Computed values

With PET-MAD-S 1.6+D3(BJ) (machine-learned potential), we obtain for ordered Ga0.25Al0.75N (space group P3m1, trigonal) a cell volume per atom of 10.6 Å3/atom. Calculations on AuSn2Sb2 (space group Aea2, orthorhombic) (-2% biaxial strain in the (001) plane) with SevenNet-0 (machine-learned potential) yield a cell volume per atom of 26.6 Å3/atom. With PBEsol, we obtain for HfMnPb2Si2 (space group C2/m, monoclinic) an average Hf-site bond length (10 nearest neighbors) of 2.893 angstrom. Calculations on NbTi3C4 (space group Pmmm, orthorhombic) (+2.4% biaxial strain in the (001) plane) with GFN1-xTB (tight binding) yield a cell volume per atom of 9.6 Å3/atom.